Computed values

Q: What does hybrid DFT (HSE06) give for TaMoCoRh [Pmmm, no. 47]?
A: The computed band gap is 0.0 eV.